Calculated properties

Si(100)-(2×1), with one F on each dimer atom, etch step (*Si)2CF2 → the surface without it + CF2(g) (CF2 leaving; once the site has reacted with 1 F2; C in place of the reacting Si atom), 1.18 nm² cell
functional: HSE06-D3(BJ)//r2SCAN+rVV10
remark: r2SCAN+rVV10 missed its lab check on barriers; no saddle was found
activation energy barrier: 3.37 eV

SiO<sub>2</sub>(101) (α-cristobalite, 4.9 single silanols/nm²), reaction O-SiCl3* + N2H4 → O-SiCl2(NHNH2)* + HCl (co-reactant's ligand exchange; following O-H* + SiCl4 → O-SiCl3* + HCl; the grafted Si is bonded to one O of the surface), simulation box cross-sectional area: 1.63 nm2
functional: HSE06-D3(BJ)//r2SCAN+rVV10 with a ωB97M-V cluster correction
remark: r2SCAN+rVV10 missed its lab check on barriers; a lower path may exist
transition-state energy above the adsorbed reactants: 0.95 eV
relative energy of the TS (separated reactants = 0): -0.04 eV
reverse barrier from the adsorbed products: 0.30 eV
overall barrier for reaction and desorption, taken as the largest uphill energy difference from any earlier to any later state: 1.03 eV

β-Si<sub>3</sub>N<sub>4</sub>(0001) surface with 6.0 F atoms and 6.0 NH groups per nm², etch step (*N)SiF3 + HF(g) → *NH + SiF4(g) (HF breaking the last Si-N back bond; once the site has reacted with 2 HF), simulation box with 1.50 nm² in-plane area
functional: r2SCAN+rVV10
remark: this method missed its lab check on barriers
intrinsic activation barrier (referenced to the adsorbed reactants): 1.12 eV
relative TS energy (separated reactants = 0): 0.75 eV
reverse barrier from the adsorbed products: 1.80 eV

Ge(111), with one H on each top Ge atom, etch step (*Ge)3Ge(OCH3) + HF(g) → (*Ge)2GeF(OCH3) + *GeH (HF breaking the Ge-Ge back bond), 1.25 nm² cell
functional: r2SCAN+rVV10
remark: this method missed its lab check on barriers
ΔE‡ relative to the adsorbed state: 2.12 eV
transition-state energy vs. reactants at infinite separation: 1.55 eV
reverse barrier: 1.28 eV